First-principles data

- monoclinic La5As3PSb in #8: PBEsol average nearest-neighbor distance around P (CN = 6) 3.025 Å, average nearest-neighbor distance around As (CN = 6) 3.064 Å
- tetragonal NiPdCoMn in #131, Au-on-Co substitution (AuCo), 1 of 8 replaced: r²SCAN substitution energy E_sub -0.2 eV